Simulation summary

* MoAu2Cu (space group P4mm): r²SCAN (remark: doubtful) ⟨vF⟩ 4.039 10⁵ m/s